When a Br atom (bonded to Ti, and to Ti of the surface; Br-Ti 2.52 Å, Br-surface Ti 2.58 Å; one of 2 alike) of intact adsorbed TiBr4 on clean (001)-oriented C54 TiSi2 surface (coverage 0.64 per nm²) is calculated with r2SCAN ΔSCF on r2SCAN+rVV10 geometries (remark: its lab check passed, but had no case like this; the thin slab distorts; the surface is metastable, as it has a lower form; partly dissociated, with a bond stretched by over 18%), the EB(Br 3d5/2) (EF = 0, calibrated to one experimental line) is 69.45 eV.